Calculated properties

Q: What does LDA give for Cu8In2Sb (C2/m)?
A: The electronic density of states near the Fermi level (within about 0.4 eV) is 0.252 states/eV per atom.

Q: What does r2SCAN give for orthorhombic Ga2B3As3Sb2 (Imm2, #44)?
A: The ρ_calc is 5.591 g/cm3, the ⟨d_NN⟩ is 2.244 angstrom, the cell parameter a is 3.712 angstrom, the lattice parameter b is 3.757 angstrom, the c is 27.26 angstrom and the average distance from the Ga site to its 4 nearest neighbors is 2.473 angstrom.

Task: estimate the HSEsol result for MnGa2SbO8 (Cmmm) (at 10 GPa).
Answer: largest single-site spin moment (m_max) 2.554 μ_B

Task: estimate the r2SCAN result for MnNi5Cu6 (Immm) (at 3 GPa).
Answer: net magnetization 0.49 μ_B/atom

Task: estimate the LDA result for orthorhombic Ni2CoWSi5 (Imm2, #44) (remark: doubtful: it includes the strain energy of another functional's geometry).
Answer: heat of formation -0.36 eV per atom

Q: What does r²SCAN+D3(BJ) give for Re2VS4Se2 (P3m1) (remark: doubtful: it includes the strain energy of another functional's geometry)?
A: The heat of formation is -0.54 eV per atom.

Task: estimate the HSE06+D3 result for rhombohedral C3H12AlN (R3m, #160) (under 2 GPa pressure) (remark: doubtful).
Answer: electron effective mass m* 1.67 m0

Q: What does HSE06 give for AlIn3Ga4N6Sb2 (Pm)?
A: The theoretical energy band gap is 0.00 eV.